DFT results

Formula & Symmetry & System & Theory & Remark & Result \\
\hline
AlFeNi2C & P4/mmm & - & MS1 & - & mean density of states in a window of roughly ±0.2 eV centred on EF 0.375 states/eV per atom; DOS spin polarization near EF 17.24 %; maximum local spin moment 1.906 μB \\
Ta3Pt5 & Cmmm & - & HSE06 & - & mean density of states in a window of roughly ±0.2 eV centred on EF 0.449 states/eV per atom \\
CoGeIn & P4/nmm, no. 129 & - & PBEsol & - & mean density of states in a window of roughly ±0.2 eV centred on EF 0.423 states/eV per atom; DOS spin polarization near EF 6.61 %; maximum local spin moment 0.603 μB; MAE per atom (> 0 for easy axis) 0.041 meV/atom; uniaxial magnetocrystalline anisotropy constant Ku (positive for easy axis) 0.401 MJ/m³; atomic orbital magnetic moment (most magnetic element) 0.044 μB \\
In7Te & Fm-3m & -1.6% uniaxial strain along [111] & HSE12s+SOC & doubtful & mean density of states in a window of roughly ±0.2 eV centred on EF 0.406 states/eV per atom \\